DFT results

MnP-type FeP (Pnma), (011) surface, ending in P over Fe | DFT (r2SCAN) | vacuum work function 5.18 eV
SrRuIrAs2 (strontium ruthenium iridium arsenide) (I-4m2), (103) surface plane, top layer Ir, then As | DFT (r2SCAN) | vacuum work function 3.92 eV
Ca4Ni4Ge3 (calcium nickel germanide) (Cmcm), (010) surface plane, top layer 2 Ca, then a half layer of Ca, Ge and 2 Ni | DFT (r2SCAN) | vacuum work function 2.56 eV
NdRu2Ge2 (I4/mmm), (001) surface, ending in half a plane of Nd over Ge | DFT (r2SCAN) | vacuum work function 2.41 eV
ZrTiSe4 (zirconium titanium selenide) (P2/m), (001) surface plane, top layer 2 Se, then ZrTi | r2SCAN+rVV10 | vacuum work function 5.59 eV
BiMn7O12 (bismuth manganese oxide) (Cm), (110) surface plane, top layer 2 O, then O | DFT (r2SCAN) | vacuum work function 5.36 eV
TiMnFeGe (titanium manganese iron germanide) (F-43m), (100) surface plane, top layer MnFe, then TiGe | DFT (r2SCAN) | vacuum work function 3.72 eV
Sc4N3 (R-3m), (0001) surface, ending in Sc over N | DFT (r2SCAN) | vacuum work function 4.71 eV